First-principles data

Calculations on the gas-phase protolysis WOF4 + CH3OH → WO(CH3O)F3 + HF with ωB97X-D3(BJ) yield a r_W–O (new bond in product 1) of 1.84 Å, a Mayer bond order between the newly bonded W and O atoms in the first product of 1.18, a q_W (Hirshfeld, product 1) of 0.95 e, a length of the new hydrogen–fluorine bond in the second reaction product of 0.93 Å and a Mayer bond order of the new H-F bond in the second product of 0.97.
With HSE06 on r2SCAN geometries, we obtain for a Ga atom (bonded to 5 O; 2.81 Å from the defect) at interstitial H (charge +1; as a hydroxyl; nearest metals In at 2.6 Å, In at 2.7 Å, In at 2.8 Å, Ga at 2.8 Å and Zn at 2.9 Å) in a-InGaZnO4 obtained at a quenching rate of 270 K ps⁻¹ (remark: such values missed their lab check; a learned potential made the glass; includes a lasting rearrangement of the glass) a quadrupole interaction constant C_Q of the ⁷¹Ga nucleus of -27.5 MHz.
With PBE0-D3(BJ) on r2SCAN+rVV10 geometries, we obtain for the reaction B-C + H2O → B-OH + H-C of one molecule with one B-C bond in amorphous SiBCN network in which 8% of the atoms are hydrogen (simulation cell Si28B24N54C8H10) (at one 1.64 Å bond picked for a low transition state and for a low product, with the attacked B bonded to 1 N and 2 C, and the leaving C to 2 B and 2 Si at angles of 91°, 117° and 121° to the bond) (remark: the same calculation in r2SCAN+rVV10 missed its lab check on reaction energies; the glass is a bond-switching model; this glass's gap and easiest reactions may be those of defects; the molecule splits at another bond first) a ΔE_rxn (vs. free molecule + empty glass, negative = favourable) of -2.49 eV.
With TASK, we obtain for oxygen interstitial near the heterointerface of an amorphous Al2O3 film on amorphous InGaZnO4 (3.9 Å into the amorphous InGaZnO4 from interface 1, bonded to 1 Ga + 2 O at charge +2, bonded to 1 Ga + 2 In at charge -2) (remark: one site in one model; one charge is only metastable; the glass itself may hold the carrier; its depth differs with its charge; the same calculation in HSE06 missed its lab check) a +2/+1 CTL referenced to the VBM of amorphous InGaZnO4 of -0.65 eV.